{"compound": "monoclinic Pb₂Ti₄O₉F₂", "space_group": "C2/m", "system": "point defect Pbᵢ×, 34-site supercell", "method": "r2SCAN", "largest shift of a host atom [Å]": 1.098}
{"compound": "TaS2H", "space_group": "R3m", "system": "neutral Ta vacancy, 28-atom cell", "method": "rev-vdW-DF2", "calculated widest gap near the Fermi level [eV]": 1.693, "calculated gap between filled and empty levels [eV]": 0.000}
{"compound": "hexagonal TiNi₇", "space_group": "P-6m2", "system": "point defect V_Ni× (site 1 of 3), 24-atom cell, Ni-rich growth conditions", "method": "BEEF-vdW", "remark": "doubtful: it includes the strain energy of another functional's geometry", "defect formation energy [eV]": 1.48}
{"compound": "rhombohedral HfTeHI", "space_group": "R3m", "system": "two-dimensional (2D) nanosheet, 1-layer slab", "method": "LDA", "calculated band gap [eV]": 1.74}